rMGGAC gives tetragonal Ba2Sb (I4/mmm, tetragonal) (-1.5% uniaxial deformation along [110]) (remark: doubtful) a DOS near E_F (about ±0.2 eV) of 0.394 states/eV per atom.
PBEsol+D3(BJ) gives tetragonal NaCuS (P4/nmm, tetragonal) an atomic volume of 15 Å^3/atom.
optB86b-vdW gives trigonal NbWMo4 (P3m1, trigonal) an atomic volume of 16 Å^3/atom.
r²SCAN+SOC predicts that tetragonal TaZrWMo (P4mm, tetragonal) has a DOS near E_F (about ±0.2 eV) of 1.160 states/eV per atom and a mean magnitude of the group velocity on the Fermi surface of 4.633 10⁵ m/s.
HSE12s gives full-Heusler TaFe2Al (Fm-3m) (+2.4% biaxial strain in the (110) plane) a theoretical band-gap energy of 1.5 eV.
DFT (LDA) gives tetragonal Al4PAsSb2 (I-42m, tetragonal) a theoretical band-gap energy of 0.7 eV.
DFT (r2SCAN) gives trigonal SrMgAg2Zn2 (P-3m1, trigonal) an atomic volume of 22 Å^3/atom.
hybrid DFT (HSE06) gives monoclinic CoRu3 (C2/m, monoclinic) a theoretical band-gap energy of 0.0 eV.
DFT (r2SCAN) predicts that SrCaW2O8 (I-4) has a theoretical density of 6.234 g cm⁻³, an average nearest-neighbor distance of 1.908 Å, an a of 5.342 Å, a c of 11.63 Å and a ⟨d_NN⟩ (Ca site, 8-fold coordination) of 2.498 Å.
DFT-PBEsol predicts that tetragonal Ag4RhCu (I422, tetragonal) has a formation energy from the elements of 0.3 eV per atom.
PET-OMAD-S (machine-learned potential) predicts that orthorhombic Al6P5As (Pmm2, orthorhombic) has an atomic volume of 21 Å^3/atom.
PET-OMat-S (machine-learned potential) predicts that tetragonal Fe2B (I4/mcm) (at 8 GPa) (remark: without LO-TO splitting) has a highest Γ-point phonon frequency of 574 cm^-1.
PET-OMAD-S (machine-learned potential) gives PtCoO2 delafossite an atomic volume of 10 Å^3/atom.
hybrid DFT (HSE06) predicts that orthorhombic Ir2PdLi3 (Cmmm, orthorhombic) has a formation energy from the elements of 0.0 eV per atom.
mBJ gives trigonal BaRhPO6 (P312, trigonal) (remark: doubtful) a harmonic average of the effective mass of holes over crystal directions of 1.876 mₑ.
PET-OMAD-S (machine-learned potential) predicts that Nb2PtAl3 (Cmmm) has a lowest ω_opt(Γ) (< 0 if imaginary) of 90.47 cm^-1.
SevenNet-0 (machine-learned potential) predicts that rhombohedral InGa3P3Sb (R3m, rhombohedral) (biaxially strained by -0.5% in the (0001) plane) has a lowest ω_opt(Γ) (< 0 if imaginary) of 36.93 cm^-1.
optB88-vdW predicts that orthorhombic TaMo5 (Cmmm, orthorhombic) has a theoretical band-gap energy of 0.0 eV.
DFT (r2SCAN) predicts that CsBaN3O6 (R3) (on the lattice of CsCaN3O6) has a lowest ω_opt(Γ) (< 0 if imaginary) of 52.88 cm^-1, a direction-averaged optical dielectric constant of 2.806, a long-wavelength index of refraction (isotropic average) of 1.675 and a birefringence n_∥ − n_⊥ relative to the optic axis of 0.070.
hybrid DFT (HSE06) predicts that tetragonal Ba3Ga2O6 (I4/mmm, tetragonal) (at the lattice parameters of Ba3In2O6) has a theoretical minimum direct band gap of 2.281 eV.
vdW-DF-cx predicts that tetragonal Cs2VOF5 (I4mm, tetragonal) has a formation energy from the elements of -3.1 eV per atom.
DFT-PBEsol gives CaSnN2O8 (C2/m) an atomic volume of 11 Å^3/atom.
DFT-PBEsol gives trigonal MgCd2S2Te (P3m1, trigonal) (under 3 GPa pressure) an atomic volume of 26 Å^3/atom.
DFT (r2SCAN) predicts that In3AlP3Bi (R3m) has a formation energy from the elements of -0.3 eV per atom.